First-principles data

* TiO$_{2}$ (rutile), (111) film coherently strained by -3% in plane, Cm space group: LDA (remark: not checked against measurements) strain energy relative to the stress-free cell 80.6 meV per formula unit, mean in-plane stress (positive if tensile) -15.0 GPa
* TiO$_{2}$ in the rutile structure with Ge occupying 1 of the Ti sites in 8 formula units, film orientation: (001), biaxial strain: +2%, SG: P$\bar{1}$: r2SCAN+rVV10 (remark: not checked against measurements) strain energy relative to the stress-free cell 27.3 meV per formula unit, mean in-plane stress (positive if tensile) 6.6 GPa
* perovskite polymorph of CaHfO$_{3}$, film orientation: (001), biaxial strain: +2%, SG: P21/m: GGA-PBEsol (remark: not checked against measurements) strain energy relative to the stress-free cell 53.4 meV per formula unit, mean in-plane stress (positive if tensile) 6.6 GPa
* Ruddlesden-Popper form of Sr$_{5}$Ti$_{4}$O$_{13}$, (001) film at -2% biaxial strain, space group Ccce: GGA-PBEsol (remark: not checked against measurements) strain energy relative to the stress-free cell 210.7 meV per formula unit, mean in-plane stress (positive if tensile) -6.2 GPa
* perovskite polymorph of SrTiO$_{3}$, (001) film at +2% biaxial strain, space group Ima2: GGA-PBEsol (remark: not checked against measurements) strain energy relative to the stress-free cell 29.1 meV per formula unit, mean in-plane stress (positive if tensile) 3.9 GPa
* Ti-site-substituted SrTiO$_{3}$ in the perovskite structure (1 Zr per 4 f.u.), biaxially strained (110) film, ε = 0%, space group P1: r2SCAN+rVV10 (remark: not checked against measurements; for one orientation of the dopants) strain energy relative to the stress-free cell 4.5 meV per formula unit, mean in-plane stress (positive if tensile) -0.8 GPa
* Zr-alloyed anatase TiO$_{2}$ with 1 Zr on the Ti sublattice per 8 formula units, film orientation: (001), biaxial strain: 0%, SG: P$\bar{4}$2m: r2SCAN+rVV10 (remark: not checked against measurements) strain energy relative to the stress-free cell 0.0 meV per formula unit, mean in-plane stress (positive if tensile) 0.0 GPa
* Ruddlesden-Popper Ca3Hf2O7, (001) film at +2% biaxial strain, space group Cmc21: LDA (remark: not checked against measurements) strain energy relative to the stress-free cell 142.9 meV per formula unit, mean in-plane stress (positive if tensile) 5.8 GPa
* Al/F co-substituted rutile TiO$_{2}$ (1 Ti-site Al and 1 O-site F per 8 f.u.), most stable candidate in the search, -2% biaxially strained (110) layer with monoclinic Cm symmetry: r2SCAN+rVV10 (remark: not checked against measurements) strain energy relative to the stress-free cell 46.6 meV per formula unit, mean in-plane stress (positive if tensile) -12.5 GPa
* TiO$_{2}$ in the rutile structure with Hf occupying 1 of the Ti sites in 8 formula units, pseudomorphic (101) layer on IrO$_{2}$, P$\bar{1}$ symmetry: LDA (remark: not checked against measurements; for one orientation of the dopants) strain energy relative to the stress-free cell 22.2 meV per formula unit, mean in-plane stress (positive if tensile) -6.1 GPa, strain imposed on the film's plane through the basal lattice constant (positive if tensile) -3.20 %, strain imposed on the film's plane through lattice constant c (positive if tensile) 6.23 %
* rutile TiO2, (110) film clamped to the lattice of IrO2, space group Cmm2: LDA (remark: not checked against measurements) strain energy relative to the stress-free cell 154.6 meV per formula unit, mean in-plane stress (positive if tensile) 7.4 GPa, strain imposed on the film's plane through the basal lattice constant (positive if tensile) -2.46 %, strain imposed on the film's plane through lattice constant c (positive if tensile) 7.55 %
* perovskite KNbO3, (001) film at 0% biaxial strain, space group R3m: r2SCAN+rVV10 (remark: not checked against measurements) strain energy relative to the stress-free cell 0.1 meV per formula unit, mean in-plane stress (positive if tensile) 0.0 GPa
* perovskite polymorph of GdScO$_{3}$, film orientation: (001), biaxial strain: +1%, SG: P21/m: GGA-PBEsol (remark: not checked against measurements) strain energy relative to the stress-free cell 9.8 meV per formula unit, mean in-plane stress (positive if tensile) 2.6 GPa
* rutile TiO2, (100) film strained 50% of the way to the lattice of WO2, space group Pnnm: LDA (remark: not checked against measurements) strain energy relative to the stress-free cell 39.7 meV per formula unit, mean in-plane stress (positive if tensile) -3.9 GPa, strain imposed on the film's plane through the basal lattice constant (positive if tensile) 3.38 %, strain imposed on the film's plane through lattice constant c (positive if tensile) -2.81 %
* TiO$_{2}$ (rutile), C2/c phase, (111) film under 25% of the coherent epitaxial strain for SnO$_{2}$: LDA (remark: not checked against measurements; its symmetry isn't settled) strain energy relative to the stress-free cell 13.3 meV per formula unit, mean in-plane stress (positive if tensile) 5.1 GPa, strain imposed on the film's plane through the basal lattice constant (positive if tensile) 0.95 %, strain imposed on the film's plane through lattice constant c (positive if tensile) 2.34 %
* Sr-site-substituted SrTiO$_{3}$ in the perovskite structure (3 Ba per 4 f.u.), lowest arrangement found, (111) film at +2% biaxial strain, space group Pm: r2SCAN+rVV10 (remark: not checked against measurements; for one orientation of the dopants) strain energy relative to the stress-free cell 45.7 meV per formula unit, mean in-plane stress (positive if tensile) 5.6 GPa
* perovskite polymorph of LaScO$_{3}$, film orientation: (001), biaxial strain: +1%, SG: P21/m: GGA-PBEsol (remark: not checked against measurements) strain energy relative to the stress-free cell 12.8 meV per formula unit, mean in-plane stress (positive if tensile) 2.9 GPa
* perovskite polymorph of BaZrO$_{3}$, film orientation: (001), biaxial strain: -2%, SG: I4/mcm: LDA (remark: not checked against measurements) strain energy relative to the stress-free cell 46.8 meV per formula unit, mean in-plane stress (positive if tensile) -6.0 GPa
* perovskite SrTiO3 with 1 La for Sr and 1 Al for Ti in 4 formula units, lowest arrangement found, (111) film at 0% biaxial strain, space group P1: LDA (remark: not checked against measurements; for one orientation of the dopants) strain energy relative to the stress-free cell 1.0 meV per formula unit, mean in-plane stress (positive if tensile) 0.0 GPa
* perovskite polymorph of BaTiO$_{3}$, (001) film at +2% biaxial strain, space group Amm2: LDA (remark: not checked against measurements) strain energy relative to the stress-free cell 25.6 meV per formula unit, mean in-plane stress (positive if tensile) 3.4 GPa
* perovskite SrTiO3 with 1 Ba for Sr in 4 formula units, (111) film at 0% biaxial strain, space group Pm: r2SCAN+rVV10 (remark: not checked against measurements; for one orientation of the dopants) strain energy relative to the stress-free cell -0.1 meV per formula unit, mean in-plane stress (positive if tensile) 0.0 GPa
* Ruddlesden-Popper form of Ca$_{3}$Zr$_{2}$O$_{7}$, (001) film at 0% biaxial strain, space group Cmc21: LDA (remark: not checked against measurements) strain energy relative to the stress-free cell 36.1 meV per formula unit, mean in-plane stress (positive if tensile) -0.2 GPa
* rutile-phase TiO$_{2}$ containing 2 Al in place of Ti and 1 vacant O site per 8 formula units, most energetically favorable configuration examined, (101) film epitaxially constrained to the RuO$_{2}$ lattice, symmetry P1: GGA-PBEsol (remark: not checked against measurements) strain energy relative to the stress-free cell 4.8 meV per formula unit, mean in-plane stress (positive if tensile) -2.1 GPa, strain imposed on the film's plane through the basal lattice constant (positive if tensile) -1.80 %, strain imposed on the film's plane through lattice constant c (positive if tensile) 4.96 %
* rutile-phase TiO$_{2}$ containing 2 Y in place of Ti and 1 vacant O site per 8 formula units, most energetically favorable configuration examined, (101) film epitaxially constrained to the MoO$_{2}$ lattice, symmetry P1: r2SCAN+rVV10 (remark: not checked against measurements) strain energy relative to the stress-free cell 6.7 meV per formula unit, mean in-plane stress (positive if tensile) 0.2 GPa, strain imposed on the film's plane through the basal lattice constant (positive if tensile) 2.34 %, strain imposed on the film's plane through lattice constant c (positive if tensile) -11.35 %
* Ti-site-substituted SrTiO$_{3}$ in the perovskite structure (1 Hf per 4 f.u.), biaxially strained (111) film, ε = +2%, space group P1: LDA (remark: not checked against measurements; for one orientation of the dopants) strain energy relative to the stress-free cell 45.5 meV per formula unit, mean in-plane stress (positive if tensile) 6.1 GPa
* perovskite polymorph of CaZrO$_{3}$, film orientation: (111), biaxial strain: +2%, SG: P21/c: LDA (remark: not checked against measurements) strain energy relative to the stress-free cell 33.1 meV per formula unit, mean in-plane stress (positive if tensile) 4.1 GPa
* perovskite polymorph of LaLuO$_{3}$, film orientation: (001), biaxial strain: +2%, SG: P21/m: GGA-PBEsol (remark: not checked against measurements) strain energy relative to the stress-free cell 43.8 meV per formula unit, mean in-plane stress (positive if tensile) 4.9 GPa